{"compound": "Ag₂CuSbTe₄", "space_group": "I4̄2m, no. 121", "method": "r2SCAN meta-GGA", "average volume per atom [A^3/atom]": 31.3}
{"compound": "RbMg₄Bi₃", "space_group": "P4/mmm, no. 123", "method": "GGA-PBEsol", "heat of formation [eV atom⁻¹]": -0.36}
{"compound": "CsCl-type BaS", "system": "under 3 GPa pressure", "method": "GLLB-SC", "remark": "doubtful", "directionally averaged hole effective mass (harmonic mean) [m_0]": 0.541}
{"compound": "Cu3Au-type PtCu₃", "system": "uniaxial strain ∥ [110]: +1.5%", "method": "GGA-PBEsol", "density of states N(E) averaged over approximately EF ± 0.2 eV [states/eV per atom]": 0.467, "E_strain [meV/atom]": 1.266, "uniaxial tensile stress (negative in compression) [GPa]": 2.277}
{"compound": "Mg₃S₂Te", "space_group": "P6₃mc, no. 186", "method": "ωB97X", "computed band-gap energy [eV]": 6.74}
{"compound": "Mn₂CoPb₃", "space_group": "Cmmm, no. 65", "method": "AM05", "magnetization M [Bohr magnetons per atom]": 1.10}
{"compound": "La3CuZrS7", "space_group": "P63", "system": "+2.4% biaxial strain in the (10-10) plane", "method": "r2SCAN meta-GGA", "electron effective mass m* [m_0]": 1.01}
{"compound": "Pb₅SnSe₆", "space_group": "C2/m, no. 12", "method": "HSE06 hybrid DFT", "average volume per atom [A^3/atom]": 29.0}
{"compound": "MnAlBSnO₆", "space_group": "R3, no. 146", "system": "lattice parameters set to HgAlBSnO₆ values", "method": "HSE06 hybrid DFT", "remark": "doubtful: a control may not isolate what it is meant to, or may not be quite as described", "computed band-gap energy [eV]": 3.12}
{"compound": "Ni₂Co₃RuSi₄", "space_group": "Pmm2, no. 25", "method": "r2SCAN meta-GGA", "computed band-gap energy [eV]": 0.00}
{"compound": "MgZrIrIn", "space_group": "F-43m", "method": "GGA-PBEsol", "average volume per atom [A^3/atom]": 17.6}
{"compound": "Ba₂SrMgTe₄", "space_group": "P2/m, no. 10", "method": "GGA-PBEsol", "directionally averaged hole effective mass (harmonic mean) [m_0]": 0.313, "GH [GPa]": 18.57, "E_Hill [GPa]": 47.55, "Hill-averaged Poisson ratio": 0.280, "longitudinal acoustic velocity (polycrystalline average) [km s⁻¹]": 3.441}